Simulation summary

formula; method; remark; electronic dielectric constant; zero-frequency dielectric constant
amorphous Zn55Sn30In15 oxide; r2SCAN+rVV10; a learned potential made the glass; 4.30; 14.3
amorphous Al₀.₆Si₀.₄O₁.₀₉₃N₀.₄₀₄; r2SCAN+rVV10; a learned potential made the glass; 3.00; 7.92
amorphous Si84B16 oxynitride with 59% N; r2SCAN+rVV10; a learned potential made the glass; 3.33; 6.62
amorphous Zr43Si29Y28 oxide; r2SCAN+rVV10; a learned potential made the glass; 3.68; 16.6
amorphous 67.9SiO₂·16.7Al₂O₃·6.8B₂O₃·8.6TiO₂; r2SCAN+rVV10; "a learned potential made the glass; the cells have voids"; 2.42; 5.16
amorphous 68B₂O₃·32Y₂O₃; r2SCAN+rVV10; a learned potential made the glass; 2.88; 8.79
amorphous 71.2ZrO₂·22.7Al₂O₃·6.1TiO₂; r2SCAN+rVV10; a learned potential made the glass; 4.12; 20.5
amorphous 70.1SiO₂·26La₂O₃·3.9B₂O₃; r2SCAN+rVV10; a learned potential made the glass; 3.06; 12.2
amorphous As₂₇Sb₂₃Se₅₀; r2SCAN+rVV10; a learned potential made the glass; 11.0; 23.7
amorphous 51.5Al₂O₃·30.3TiO₂·18.2SiO₂; r2SCAN+rVV10; a learned potential made the glass; 3.29; 10.5
amorphous Si₀.₆₇B₀.₁₉Al₀.₁₄O₀.₅₆₅N₀.₈₄₇; r2SCAN+rVV10; a learned potential made the glass; 3.25; 6.58
amorphous 75SiO₂·15La₂O₃·10Al₂O₃; r2SCAN+rVV10; a learned potential made the glass; 2.76; 8.97